At the r²SCAN+D3(BJ) level, C₆H₆In₂F₂Se₄ (P-1) (at a pressure of 1 GPa) shows an average volume per atom of 15 A^3/atom.